First-principles data

compound & symmetry & case & functional & remark & result \\
\hline
freestanding (111)-oriented ZrO₂ thin film 5 cation layers thick, cut from the ferroelectric orthorhombic Pca2_1 phase & - & c as the polar axis, uptake of 3 H₂O per surface in a 46 Å² cell & one-shot HSE06 on r2SCAN+rVV10 orbitals and geometries & not checked against measurements; sensitive to the arrangement of H; the k-mesh can miss a band edge & depth of the bulk conduction band minimum below the vacuum level of the positive polar face 0.87 eV; bulk-based EA of the negatively polarized surface 2.60 eV \\
gaseous In(CH2SiMe3)Cl2⁺ & - & doublet, cation of: dichloro(trimethylsilylmethyl)indium & ωB97X-D3(BJ) & - & distance between the central In atom and a coordinating C atom 2.333 angstrom; distance between the central In atom and a coordinating Cl atom 2.252 angstrom; min ∠C-In-Cl 106 °; maximum C–In–Cl valence angle 107 °; Cl–In–Cl valence angle 142 ° \\
C at the coincidence interface of Ru(0001) with N-terminated wurtzite AlN(000-1) & - & most stable interstitial site, one solute atom per 0.76 nm², matched at 4:3 surface cells, rotated by 30°, AlN strained by 0.5% and 0.5% & r2SCAN meta-GGA & not checked against measurements; an idealized interface, with no sites tried inside the AlN & E_seg relative to an interstitial site in bulk Ru (negative if bound) -0.72 eV \\
gaseous BH(NH3) & - & name: amminehydridoboron & PBE0-D3(BJ)//ωB97X-D3(BJ) & not checked against measurements; a ground state's spin is unsure; the ion is at best metastable; a dipole-bound anion wouldn't show in this basis & adiabatic electron affinity (anion is a weakly bound complex of fragments) -0.14 eV \\
the reaction CHNH* → CH* + NH* on N-terminated ε-TaN(10-11) & - & - & optB88-vdW//rev-vdW-DF2 & the same calculation in rev-vdW-DF2 missed its lab check & activation barrier relative to the adsorbed reactant 1.65 eV \\
CH3F adsorbed on Rh(111) & - & - & rev-vdW-DF2 & this method missed its lab check on binding energies & Gibbs free energy change on adsorption (harmonic) at 200 °C and 10 Pa 0.76 eV; Gibbs free energy change on adsorption (harmonic) at 300 °C and 10 Pa 0.95 eV; Gibbs free energy change on adsorption (harmonic) at 400 °C and 10 Pa 1.14 eV \\
Ru(0001) with a (2×2) overlayer of 0.25 ML O in hcp hollow sites & - & bis(ethylcyclopentadienyl)ruthenium adsorbed, 1.01 nm² supercell & r2SCAN+rVV10 & crowded by its periodic images & shortest adsorbate–surface C–Ru distance (C of the adsorbate, Ru of the surface) 2.44 angstrom; q_Bader of the adsorbed molecule 0.11 e \\
α-Al2O3 & R-3c & Co on Al's site & HSE06 hybrid DFT & - & distance between Co and its nearest neighbor O in the +1 charge state 1.85 angstrom; off-centre displacement of the Co atom at charge +1 0.09 angstrom; distance between Co and its nearest neighbor O in the 0 charge state 1.91 angstrom; off-centre displacement of the Co atom at charge 0 0.09 angstrom; distance between Co and its nearest neighbor O in the -2 charge state 2.03 angstrom; off-centre displacement of the Co atom at charge -2 0.06 angstrom \\
clean W(110) surface & - & reaction Zr(NMe2)4 → C8H23N4Zr* + H* (by C-H scission; Zr(NMe2)4 = tetrakis(dimethylamido)zirconium) at a full inhibitor layer of bis(dimethylamino)dimethylsilane (bound by SiMe2(NMe2)2 → SiC4H12N* + C2H6N*; 1.3 per nm²), less one molecule per cell,, 1.48 nm² surface unit cell, gas-phase pressure of 10 Pa & transition-state theory on r2SCAN+rVV10 & not checked against measurements; its electronic state is in doubt; with estimated vibrations & log10(r_net / s⁻¹) per site at 150 °C, competing reactions neglected 4.2; log10(r_net / s⁻¹) per site at 250 °C, competing reactions neglected 4.1; log10(r_net / s⁻¹) per site at 350 °C, competing reactions neglected 4.1 \\
alpha-quartz SiO2 & P3221 & interstitial Pt, net spin 1 μB at charge +1 and 0 μB at charge 0 & r2SCAN meta-GGA & such barriers missed their lab check, and real ones can be far lower & classical electron trapping barrier from configuration-coordinate potential energy curves, defect charge +1 before capture 1.95 eV; activation barrier for capture of an electron at charge +1, Marcus model 0.87 eV; ΔEb for hole capture, q = 0 (classical, from potential energy curves along the configuration coordinate) 0.35 eV; Marcus hole-capture barrier, q = 0 0.15 eV \\
HfO₄Zr & Pc & vacancy on the O sublattice (V_O), at an O site coordinated by 2 Hf and 2 Zr (mean distance 2.19 Å), magnetic moment 1 μB in charge state +1 and 0 μB in charge state 0, metastable configuration in charge state +1 & HSE06 hybrid DFT & such values missed their lab check & PL FWHM (0 K, electron capture, initial charge +1) 0.47 eV \\
Cu(100), with half a layer of Cl in fourfold hollows (c(2×2)) & - & reaction Cl* + BuSH → SBu* + HCl (BuSH = butanethiol), 1.01 nm² cell & optB88-vdW//r2SCAN+rVV10 & r2SCAN+rVV10 missed its lab check on barriers & Ea from the adsorbed state 1.19 eV; apparent barrier (transition state vs. separated reactants) 0.66 eV \\
NiSi & Pnma & one N atom captured by the Si monovacancy, N coordinated by 2 Si and 2 Ni, one Ni displaced from its site onto the Si sublattice, vacancy formation energy included, N from NH₃ with H₂ as by-product, removed Si referenced to elemental Si & RPBE on rescaled r2SCAN geometries & not checked against measurements & E_sol (no ZPE) 3.94 eV; E_sol incl. r2SCAN ZPE 3.55 eV \\
β-Ga₂O₃(010) slab with a fluorinated surface holding 11.6 F per nm² & - & ligand transfer F* + Si(CH3)4 → CH3* + SiF(CH3)3, which hands CH3 to a top Ga atom (originally bonded to 3 F and 2 O), 1.37 nm² surface cell & HSE06-D3(BJ)//r2SCAN+rVV10 & r2SCAN+rVV10 missed its lab check on barriers; a lower path may exist; the surface is metastable, as it has a lower form & intrinsic activation energy (relative to the adsorbed reactant) 0.68 eV; energy of the transition state relative to the isolated reactants -0.16 eV; activation energy of the reverse reaction, measured from the adsorbed products 1.39 eV \\
layer of OH adsorbed on the (001) face of beta-Mo₂N terminated by both molybdenum and nitrogen & - & surface cell area 1.08 nm² & rev-vdW-DF2 & not checked against measurements & adlayer formation energy per adsorbate at 12.0/nm², with gaseous H₂O and H₂ as reference states -1.02 eV; adlayer formation energy per adsorbate at 13.0/nm², with gaseous H₂O and H₂ as reference states -0.90 eV; adlayer formation energy per adsorbate at 14.8/nm², with gaseous H₂O and H₂ as reference states -0.67 eV; adlayer formation energy per adsorbate at 16.7/nm², with gaseous H₂O and H₂ as reference states -0.45 eV \\
tetragonal O₃SrTi & - & Cu dopant on a Ti site (Cu_Ti), charge -1, spin 1, about C1 symmetry, nucleus: Sr with 12 O at 2.67 to 2.87 Å, 3.34 Å from the atom with the most spin, mean of 6 alike & PBEsol on HSE06 geometries & some of the distortion may be the host's own & nuclear quadrupole coupling constant of ⁸⁷Sr -4.42 MHz; atomic spin population (Voronoi partitioning) -0.002 electrons \\
Si(001) with an overlayer of SiO₂ & - & Si atom (bonded to 1 H at 1.48 Å and 3 Si at 2.31 to 2.35 Å; bonded to the added H; 2.0 Å into the Si from the interface) at N on Si's site with added H (charge 0; 3.5 Å into the Si from the interface) in a stack & r2SCAN ΔSCF on HSE06 geometries & atoms' shifts narrowly missed their lab check; one small model of the interface; the frozen core made Si's shifts 12% too large in test molecules & XPS binding-energy shift of Si 2p from the same atom's defect-free value -0.14 eV \\
Nb adlayer on the Si-terminated NbSi₂(101̄2) surface & - & surface cell area 1.53 nm² & rev-vdW-DF2 & the surface itself rearranges; lies above a mixture of thinner and denser layers in rev-vdW-DF2; may be far too high, as forms that rebuild the surface were set aside & work function at an adsorbate density of 14.3 nm⁻² 3.98 eV; average net Bader charge on each adsorbate at 14.3 nm^-2 0.29 e \\
B2 InLa & - & r2SCAN-optimized geometry & DFT (PBEsol) & the lattice has imaginary phonons at 295 K in one or more functionals & average Fermi velocity 5.80 ×10⁵ m/s \\
wurtzite ZnO & P63mc & Cu on Zn's site next to N on O's site, charge +2, spin 1, about Cs symmetry, nucleus: Cu with 2 O at 1.85 Å and 1 N at 1.87 Å, part of the defect, 1.87 Å from the atom with the most spin & PBEsol on HSE06 geometries & not checked against measurements & e²Qq/h for ⁶³Cu -23.2 MHz \\
conversion of aqueous [Sr(H₂O)₉]²⁺ to [Sr(C₂H₄NO₂)(H₂O)₇]⁺ with uptake of one C₂H₄NO₂⁻ and loss of 2 H₂O & - & ligand, in any protonation state: glycinate & PBE0-D3(BJ)/SMD//B3LYP-D4 with 12 explicit outer waters & the same calculation in ωB97M-V/SMD missed its lab check; the method's mean absolute error on like measurements is 2.2 log units & decadic logarithm of the complexation constant at 25 °C -1.8 \\
rutile-based superlattice of TiO₂ and GeO₂ layered parallel to the (001) plane & - & 2/1 cation-plane stacking, stress-free, P21/c symmetry, parent rutile axes (a ≤ b) & PBEsol on r2SCAN+rVV10 geometries & not checked against measurements & average BEC of Ti along a 5.92 e; mean titanium dynamical effective charge along the b axis 5.94 e; mean Ti Born charge Z* parallel to the c axis 7.08 e; average BEC of Ge along a 4.76 e; mean germanium dynamical effective charge along the b axis 4.77 e; mean Ge Born charge Z* parallel to the c axis 5.13 e \\
the product complex of the gas-phase ligand exchange MoF5 + Zn(C2H5)2 → Mo(C2H5)F4 + Zn(C2H5)F & - & doublet & PW6B95-D3(BJ)//ωB97X-D3(BJ) & not checked against measurements & H_rel (298 K, separated reactants as zero) -163.5 kJ mol⁻¹ \\
second intermediate in the aqueous cleavage of the Si-N bond of Si(NH2)2F-NHSiH3 (a cluster model of silicon nitride) by water & - & 3 further explicit waters, in pure water, associative path; at this point: adduct & B3LYP-D4/C-PCM & - & Si-N bond distance (bond to the leaving group) 1.734 angstrom; silicon–oxygen distance in the new bond 1.689 angstrom; angle between the newly formed bond and the leaving-group bond 119 ° \\
(Ga,Ta)-codoped Hf₀.₅Zr₀.₅O₂ in the non-polar Pbcn phase, with Ga on 3.12% and Ta on 3.12% of cation sites & - & zero stress, one Hf₁₅Zr₁₅GaTaO₆₄ special quasirandom structure (SQS) & HSE06 on r2SCAN+rVV10 geometries & not checked against measurements & energy relative to the polar orthorhombic Pca2_1 phase 2.4 meV per formula unit \\
gas-phase reaction NbH(NMe2)4 → Nb(NMe2)3 + HNMe2 & - & - & transition-state theory on ωB97M(2)//PBE0-D3(BJ) & not checked against measurements; the saddle lies below the separated products; the products need a change of spin & log10[k∞(200 °C)/s⁻¹] -4.2; log10[k∞(300 °C)/s⁻¹] -1.2; log10[k∞(400 °C)/s⁻¹] 0.9 \\
β-N₄Si₃ & - & Ag dopant on a Si site (Ag_Si), spin-polarized, total moment 2 μB at charge state -1 and 1 μB at charge state -2 & r2SCAN + one-dimensional multiphonon theory with HSE06 coupling & from an extrapolated curve; other routes probably dominate; such values missed their lab check badly, and real capture can be far faster & direct nonradiative multiphonon hole capture cross section at room temperature, initial charge state -2 7.6e-16 cm² \\
a-InGaZnO (In:Ga:Zn = 1:2:1) & - & O atom (bonded to 1 In and 2 Ga at 1.86 to 2.06 Å), pristine, quenched model 3 & HSE06 on r2SCAN geometries & such values missed their lab check; a learned potential made the glass & ¹⁷O NMR quadrupolar coupling parameter C_Q 5.71 MHz \\
neutral Ti atom interacting with a neutral Ru atom in vacuum & - & zero of energy at infinitely separated atoms, lowest electronic state obtained & scalar-relativistic r2SCAN & not checked against measurements; r2SCAN's free Ti atom has a configuration that isn't the lowest in CCSD(T) & E_int at R = 0.9 Å 167.3 eV; E_int at R = 1 Å 96.52 eV; E_int at R = 1.1 Å 54.93 eV; E_int at R = 1.2 Å 29.63 eV; E_int at R = 1.3 Å 14.13 eV; E_int at R = 1.4 Å 4.855 eV \\
SiClCH₃/Ir(111) adsorption system & - & - & optB88-vdW//rev-vdW-DF2 & the same calculation in rev-vdW-DF2 missed its lab check & E_form using CH₄, SiH₄, HCl and H₂ gases as references -2.76 eV \\
bare hexagonal La2O3(0001) & - & O atom (in CH3O; bonded to C, and to 3 La of the surface; accepting an H bond from O) of reacted MeOH (split into CH3O (on La) and H (on La and O)), coverage 0.83 per nm² & r2SCAN on r2SCAN+rVV10 geometries & other products may be lower & Bader atomic charge q(O) in the electronic ground state -1.27 e \\
[Zn(C₁₀H₁₂N₂O₈)]²⁻ dianion in the aqueous phase & - & octahedral, singlet, ligand bound by 2 amine N and 4 carboxyl O; ligand, in any protonation state: ethylenediaminetetraacetate & B3LYP-D4/C-PCM with 12 explicit outer waters & - & average bond distance between Zn and the carboxyl O of the ligand 2.098 angstrom; average Zn–N(amine) bond length 2.221 angstrom; hydrogen-bond number NHB (donor: solute, acceptor: outer waters) 0.00; total number of HBs accepted from the outer solvating waters 10 \\